{"formula": "NiBaO2", "case": "(100)-cut slab, ≈14 Å thick, O → S substitution at the outermost O sites", "xc": "GGA-PBEsol", "workfunction [eV]": 3.84}
{"formula": "Y3O", "sg": "No. 167", "xc": "r²SCAN", "density of states within about 0.4 eV of the Fermi energy [states/eV per atom]": 0.997}
{"formula": "Bi2AuK2Rb3", "sg": "No. 166", "xc": "HSE", "cell parameter a [Å]": 6.197, "c-axis lattice parameter [Å]": 29.84}
{"formula": "CuSnSbSe3", "sg": "P21/m", "case": "(010) surface, 10.0 Å film", "xc": "HISS", "VBM depth below vacuum [eV]": 5.37}
{"formula": "SnTiBa2O6", "sg": "No. 225", "case": "substitutional nitrogen on the oxygen site, 1 out of 24", "xc": "GGA-PBEsol", "net μ_spin per cell [μ_B]": 0.999, "largest local magnetic moment (spin contribution) [μ_B]": 0.458}
{"formula": "Bi2PdRhBa", "sg": "No. 2", "xc": "WC", "density of states within about 0.4 eV of the Fermi energy [states/eV per atom]": 0.607}
{"formula": "Ag8As(100)", "sg": "No. 139", "case": "8.7 Å thick film", "xc": "LDA", "remark": "doubtful", "workfunction [eV]": 4.60}
{"formula": "Sb4Te2S", "sg": "No. 166", "case": "neutral antimony on the sulfur site, vs. pure elements, 28 atoms/cell", "xc": "HSE06+D3(BJ)", "remark": "doubtful: it includes the strain energy of another functional's geometry", "defect formation energy [eV]": 1.04}
{"formula": "RuAgKF6", "sg": "No. 149", "case": "neutral native fluorine interstitial, cell size N_atoms = 27", "xc": "r²SCAN", "remark": "doubtful", "calculated largest eigenvalue gap in the neighborhood of the Fermi level [eV]": 1.536}
{"formula": "Sn4SiGe5", "sg": "Cm", "xc": "HSE12", "density of states within about 0.4 eV of the Fermi energy [states/eV per atom]": 0.020}
{"formula": "Cu4BiP10", "sg": "R3m", "xc": "GGA-PBEsol", "density of states within about 0.4 eV of the Fermi energy [states/eV per atom]": 0.156}
{"formula": "La6GeSe5", "sg": "No. 12", "case": "substitutional phosphorus on the selenium site (site 3 of 3), 1 out of 15", "xc": "GGA-PBEsol", "ΔE_sub [eV]": 0.71}